- Hf4PtGa [P4/mcc]: r2SCAN meta-GGA field gradient Vzz (Hf) 12.8 ×10²¹ V/m², field gradient's asymmetry (Hf) 0.15, quadrupole coupling size (Hf) 1047 MHz, highest NQR line (Hf) 224 MHz, field gradient Vzz (Pt) -14.1 ×10²¹ V/m², field gradient's asymmetry (Pt) 0.00
- FeN2Se2 [C2/m]: r²SCAN+rVV10 field gradient Vzz (Fe) 8.93 ×10²¹ V/m², field gradient's asymmetry (Fe) 0.16, field gradient Vzz (N) -11.6 ×10²¹ V/m², field gradient's asymmetry (N) 0.01, quadrupole coupling size (N) 5.75 MHz, highest NQR line (N) 4.32 MHz
- MgPt2AuO6 [Cmmm]: r2SCAN meta-GGA field gradient Vzz (Au) 33.0 ×10²¹ V/m², field gradient's asymmetry (Au) 0.26
- Pd2PtSn2 [Cmc2_1]: r2SCAN meta-GGA field gradient Vzz (Pt) 1.18 ×10²¹ V/m², field gradient's asymmetry (Pt) 0.85
- TiPd4Au4 [I4/mmm]: r2SCAN meta-GGA field gradient Vzz (Au) 7.39 ×10²¹ V/m², field gradient's asymmetry (Au) 0.44, quadrupole coupling size (Au) 97.7 MHz, highest NQR line (Au) 50.4 MHz
- SrHgCd [P-6m2]: r2SCAN meta-GGA field gradient Vzz (Hg) 39.4 ×10²¹ V/m², field gradient's asymmetry (Hg) 0.00
- Zr3PtAu2Al3 [P-62m]: r2SCAN meta-GGA field gradient Vzz (Pt) -9.37 ×10²¹ V/m², field gradient's asymmetry (Pt) 0.00
- La4AuAl3 [P4/mmm]: r2SCAN meta-GGA field gradient Vzz (Au) -4.19 ×10²¹ V/m², field gradient's asymmetry (Au) 0.00, quadrupole coupling size (Au) 55.4 MHz, highest NQR line (Au) 27.7 MHz
- NbWIrPt [Pmmm]: r2SCAN meta-GGA field gradient Vzz (Ir) -11.3 ×10²¹ V/m², field gradient's asymmetry (Ir) 0.01, quadrupole coupling size (Ir) 223 MHz, highest NQR line (Ir) 111 MHz, field gradient Vzz (Pt) -7.37 ×10²¹ V/m², field gradient's asymmetry (Pt) 0.02
- La4RhIrSe2 [P2/m]: r²SCAN+rVV10 field gradient Vzz (Ir) -12.4 ×10²¹ V/m², field gradient's asymmetry (Ir) 0.21, quadrupole coupling size (Ir) 244 MHz, highest NQR line (Ir) 123 MHz
- Y2Pd3AuSn4 [P-4m2]: r2SCAN meta-GGA field gradient Vzz (Au) -3.94 ×10²¹ V/m², field gradient's asymmetry (Au) 0.00, quadrupole coupling size (Au) 52.2 MHz, highest NQR line (Au) 26.1 MHz
- C13H6HgN4OS2 [C2/c]: r²SCAN+rVV10 field gradient Vzz (Hg) -32.8 ×10²¹ V/m², field gradient's asymmetry (Hg) 0.67, quadrupole coupling size (Hg) 307 MHz, highest NQR line (Hg) 165 MHz
- LaIrPtAl2 [P4/nmm]: r2SCAN meta-GGA field gradient Vzz (Ir) 27.7 ×10²¹ V/m², field gradient's asymmetry (Ir) 0.00
- Hf2Nb2Au [I4/mmm]: r2SCAN meta-GGA field gradient Vzz (Hf) 3.60 ×10²¹ V/m², quadrupole coupling size (Hf) 293 MHz, highest NQR line (Hf) 62.8 MHz
- V6Rh5Ir [C2/m]: r2SCAN meta-GGA field gradient Vzz (Ir) 6.34 ×10²¹ V/m², field gradient's asymmetry (Ir) 0.94, quadrupole coupling size (Ir) 125 MHz, highest NQR line (Ir) 71.3 MHz
- BaPdPtSn2 [I-4m2]: r2SCAN meta-GGA field gradient Vzz (Pt) 5.08 ×10²¹ V/m², field gradient's asymmetry (Pt) 0.00
- AuSbF6 [P-1]: r2SCAN meta-GGA field gradient Vzz (Au) -10.3 ×10²¹ V/m², field gradient's asymmetry (Au) 0.85, quadrupole coupling size (Au) 136 MHz, highest NQR line (Au) 75.5 MHz
- Ra2AuInO4 [P4/mmm]: r2SCAN meta-GGA field gradient Vzz (Au) -51.0 ×10²¹ V/m², field gradient's asymmetry (Au) 0.00, quadrupole coupling size (Au) 675 MHz, highest NQR line (Au) 338 MHz
- RbHgPdBr5 [C2/c]: r²SCAN+rVV10 field gradient Vzz (Hg) -23.1 ×10²¹ V/m², field gradient's asymmetry (Hg) 0.74
- Ba2RhPtGe [P4/nmm]: r2SCAN meta-GGA field gradient Vzz (Rh) -1.68 ×10²¹ V/m², field gradient Vzz (Pt) 7.15 ×10²¹ V/m², field gradient's asymmetry (Pt) 0.00
- VRh6Pt [P4/mmm]: r2SCAN meta-GGA field gradient Vzz (Pt) 0.83 ×10²¹ V/m², field gradient's asymmetry (Pt) 0.00
- Pt6AuB3 [P1]: r2SCAN meta-GGA field gradient Vzz (Au) -12.4 ×10²¹ V/m², field gradient's asymmetry (Au) 0.95, quadrupole coupling size (Au) 164 MHz, highest NQR line (Au) 93.3 MHz
- AgOsCl2F6 [Cmmm]: r²SCAN+rVV10 field gradient Vzz (Os) 7.35 ×10²¹ V/m², field gradient's asymmetry (Os) 0.93, quadrupole coupling size (Os) 153 MHz, highest NQR line (Os) 86.8 MHz
- Na2IrTeO6 [R3]: r2SCAN meta-GGA field gradient Vzz (Ir) -30.7 ×10²¹ V/m², field gradient's asymmetry (Ir) 0.50, quadrupole coupling size (Ir) 606 MHz, highest NQR line (Ir) 315 MHz
- Sr2MgPt2 [Immm]: r2SCAN meta-GGA field gradient Vzz (Pt) -28.7 ×10²¹ V/m², field gradient's asymmetry (Pt) 0.36
- ScAuGa [Pnma]: r2SCAN meta-GGA field gradient Vzz (Au) 19.5 ×10²¹ V/m², field gradient's asymmetry (Au) 0.02
- Cu3Au4Al [I4/mmm]: r2SCAN meta-GGA field gradient Vzz (Au) -5.99 ×10²¹ V/m², field gradient's asymmetry (Au) 0.53, quadrupole coupling size (Au) 79.2 MHz, highest NQR line (Au) 41.4 MHz
- KZnAuSe2 [Cmme]: r²SCAN+rVV10 field gradient Vzz (Au) -43.3 ×10²¹ V/m², field gradient's asymmetry (Au) 0.74, quadrupole coupling size (Au) 573 MHz, highest NQR line (Au) 311 MHz
- HgZnS2 [R3m]: r2SCAN meta-GGA field gradient Vzz (Hg) -5.75 ×10²¹ V/m², field gradient's asymmetry (Hg) 0.00, quadrupole coupling size (Hg) 53.8 MHz, highest NQR line (Hg) 26.9 MHz
- Sc11Ir4In9 [Cmmm]: r2SCAN meta-GGA field gradient Vzz (Ir) 27.1 ×10²¹ V/m², field gradient's asymmetry (Ir) 0.80, quadrupole coupling size (Ir) 535 MHz, highest NQR line (Ir) 294 MHz
- CoNiIr [Imm2]: r2SCAN meta-GGA field gradient Vzz (Ir) -5.07 ×10²¹ V/m², field gradient's asymmetry (Ir) 0.38, quadrupole coupling size (Ir) 100 MHz, highest NQR line (Ir) 51.2 MHz
- NaAu3HfTe4 [P-43m]: r²SCAN+rVV10 field gradient Vzz (Au) -9.15 ×10²¹ V/m², field gradient's asymmetry (Au) 0.00, quadrupole coupling size (Au) 121 MHz, highest NQR line (Au) 60.5 MHz